Computed values

formula	case	functional	remark	harmonic wavenumber ν̃ of the highest-frequency guest mode in a rigid glass matrix [cm⁻¹]	rigid-host harmonic frequency ω of guest mode 2 (in descending order of frequency) [cm⁻¹]	3rd highest harmonic vibrational wavenumber of the guest in the rigid glass [cm⁻¹]	ω_harm of the guest (4th highest mode, fixed host) [cm⁻¹]	ω_harm of the guest (5th highest mode, fixed host) [cm⁻¹]	ω_harm of the guest (6th highest mode, fixed host) [cm⁻¹]
amorphous-phase GeS₂	one H2O molecule, at one cell's bottleneck, in a ring of 9 Ge and 9 S atoms, centred 2.72 Å from the nearest atom of the undisturbed glass, closest contact H to S 2.31 Å, at the transition state	r2SCAN+rVV10	a learned potential made the glass; a lower path may be missing	3800	3670	1600	370	290	210